DFT results

Q: What does DFT-HSE06 give for LiNaPb2Br5Cl [P1]?
A: The average distance between Br and its 4 nearest neighbours is 2.972 angstrom.